Simulation summary

Crystal & Symmetry & System & Functional & Remark & Result \\
\hline
triclinic Ag$_{2}$HgBr$_{2}$I$_{2}$ & P1 & - & GFN1-xTB (tight binding) & - & hole mass (harmonic mean over directions) 0.977 m_e; shear modulus (Hill average) 5.77 GPa; Young's modulus (Hill average) 14.94 GPa; Poisson's ratio (Hill average) 0.293; longitudinal speed of sound in a polycrystal 1.883 km/s \\
HfZrSeO5 & Pm & -1.5% uniaxial strain along [010] & rev-vdW-DF2 & - & electron effective mass 0.54 electron masses \\
orthorhombic Ru$_{2}$BC$_{3}$ & Fmm2 & - & HSE06 & - & density of states within about 0.4 eV of the Fermi level 0.393 states/eV per atom; shear modulus (Hill average) 156.7 GPa; Young's modulus (Hill average) 396.6 GPa; Poisson's ratio (Hill average) 0.266; longitudinal speed of sound in a polycrystal 7.861 km/s; transverse speed of sound in a polycrystal 4.440 km/s \\
Y4CuZn & P4/mmm & - & OFR2 & - & formation energy -0.17 eV per atom \\
tetragonal intermetallic BaLiPt & P4/nmm & - & SOGGA & - & formation energy -0.46 eV per atom \\
cubic LuCu$_{6}$O$_{8}$ (lutetium copper oxide) & Fm$\bar{3}$m & - & r2SCAN & - & bulk modulus 148 GPa \\
rhombohedral In$_{7}$P$_{4}$As$_{3}$ & R3m & R3m order with 43% unlike pairs & PBEsol & - & energy relative to the R3m order with 29% unlike pairs 0.103 meV/atom \\
orthorhombic intermetallic CoMn & Pnma & - & r2SCAN & - & volume 10.1 Å³ per atom \\
tetragonal intermetallic Nb$_{3}$Au$_{2}$ & I4/mmm & +1.5% uniaxial strain along [001] & WC & - & density of states within about 0.2 eV of the Fermi level 0.712 states/eV per atom \\
orthorhombic Hf$_{2}$ZrPd$_{4}$Ge$_{2}$Si$_{2}$ & Immm & - & r2SCAN & - & density of states within about 0.4 eV of the Fermi level 0.297 states/eV per atom; shear modulus (Hill average) 86.94 GPa; Young's modulus (Hill average) 223.2 GPa; Poisson's ratio (Hill average) 0.284; longitudinal speed of sound in a polycrystal 5.382 km/s; transverse speed of sound in a polycrystal 2.958 km/s \\
Ca3LaPd4 & P4/mmm & - & PBEsol & - & lowest optical phonon at the zone centre (negative if imaginary) 44.02 cm⁻¹ \\
cubic intermetallic MgCu$_{4}$In & F$\bar{4}$3m & - & PBEsol & - & density of states within about 0.2 eV of the Fermi level 0.453 states/eV per atom \\
rhombohedral Ba₂LaRuO₆ & R-3, No. 148 & +3% uniaxial strain along [0001], other dimensions held & mBJ & - & magnetic moment 0.30 μB per atom \\
tetragonal V$_{4}$Fe$_{2}$NiPtSn$_{4}$ & I$\bar{4}$ & - & r2SCAN & - & hole mass (harmonic mean over directions) 1.240 m_e; shear modulus (Hill average) 52.21 GPa; Young's modulus (Hill average) 141.3 GPa; elastic constant C11 254.6 GPa; elastic constant C12 114.1 GPa \\
monoclinic TiZr$_{2}$S$_{5}$Se & Cm & -1.5% biaxial strain in the (001) plane & PBE0 & - & calculated smallest direct gap 1.991 eV; median energy of the optical transitions 5.130 eV \\
rhombohedral GaB$_{4}$N$_{2}$P$_{3}$ & R3m & - & r2SCAN+rVV10 & - & volume 10.8 Å³ per atom \\
orthorhombic intermetallic Zr$_{3}$Ir$_{2}$Cu & Cmmm & - & MGGAC & - & density of states within about 0.2 eV of the Fermi level 0.545 states/eV per atom \\
cubic intermetallic LiTaOsSn & F$\bar{4}$3m & - & MS0 & - & electron effective mass 0.40 electron masses \\
hexagonal KYbSe$_{2}$ (potassium ytterbium selenide) & P6$_{3}$/mmc & - & PBEsol & - & elastic constant C33 71.54 GPa; elastic constant C44 24.43 GPa; Poisson's ratio (Hill average) 0.240; longitudinal speed of sound in a polycrystal 3.666 km/s; transverse speed of sound in a polycrystal 2.144 km/s; elastic Debye temperature 235.3 K \\
orthorhombic intermetallic CrAl$_{2}$ & Pnma & spins alternating (010) planes & LAK & - & density of states within about 0.4 eV of the Fermi level 0.425 states/eV per atom; largest spin moment on one atom 3.223 μB \\
In2Ga2PSb3 & P3m1 & - & PET-OMat-S (machine-learned potential) & - & shear modulus (Hill average) 19.56 GPa; Young's modulus (Hill average) 50.83 GPa; elastic constant C11 66.22 GPa; elastic constant C12 32.09 GPa; elastic constant C13 24.46 GPa; elastic constant C33 85.98 GPa \\
monoclinic HfAl$_{2}$F$_{8}$ (hafnium aluminum fluoride) & C2/m & +2% biaxial strain in the (010) plane, other dimensions held & HSE06 & - & calculated band gap 4.00 eV \\
CuInBr4 & C2/m & - & r2SCAN+D3(BJ) & doubtful & hole mass (harmonic mean over directions) 2.252 m_e \\
trigonal intermetallic Co$_{9}$AuSn$_{2}$ & P$\bar{3}$m1 & - & PBEsol & - & magnetic moment 1.04 μB per atom \\
rhombohedral MgZn$_{4}$SSe$_{4}$ & R3m & +1.5% biaxial strain in the (10-10) plane, other dimensions held & GW (G0W0@r2SCAN) & - & calculated band gap 2.66 eV \\
Heusler ScPt$_{2}$Al & - & - & GW (G0W0@PBEsol) & - & calculated band gap 0.00 eV \\
Hf3TaSe8 & R-3m & - & HSE06+D3(BJ) & - & calculated band gap 0.00 eV \\
cubic intermetallic ZrPt$_{3}$ & Pm$\bar{3}$m & on the lattice of LaPt3 & OFR2 & - & density of states within about 0.2 eV of the Fermi level 0.274 states/eV per atom; mean Fermi velocity 2.688 10⁵ m/s \\
tetragonal intermetallic FeCo$_{2}$Ga & P4/mmm & - & PBEsol & - & Young's modulus (Hill average) 227.9 GPa; elastic constant C11 353.5 GPa; elastic constant C12 94.69 GPa; elastic constant C13 186.6 GPa; elastic constant C33 247.1 GPa; elastic constant C44 148.9 GPa \\
cubic intermetallic UCo$_{4}$Sn & F$\bar{4}$3m & - & LDA & - & formation energy -0.15 eV per atom \\
orthorhombic MnB$_{4}$ (manganese tetraboride) & Immm & - & optB88-vdW & - & magnetic moment 0.11 μB per atom \\
4H-Ag & P63/mmc & -2% uniaxial strain along [0001] & revTPSS & doubtful: the k-mesh, or the interpolation on it, may be too coarse & energy relative to the unstrained cell 3.824 meV/atom; uniaxial stress, positive in tension -3.370 GPa \\